Computed values

1. CaY2Pd3Al3 (Amm2): r2SCAN volume 20 Å³/atom
2. WTa6Ti2 (P-3m1, #164): r2SCAN volume 18 Å³/atom